Calculated properties

BaAlGaSe4 (Ama2) by PET-MAD-S 1.6 (machine-learned potential) -> enthalpy of formation -1.42 eV atom⁻¹
ScPdIn2 (C2/m) by vdW-DF2 (remark: doubtful: it includes the strain energy of another functional's geometry) -> enthalpy of formation -0.35 eV atom⁻¹
Cd6SSe5 (P31m) by r2SCAN -> enthalpy of formation -0.76 eV atom⁻¹
CdHgSeTe (Cm) by SOGGA -> enthalpy of formation -0.26 eV atom⁻¹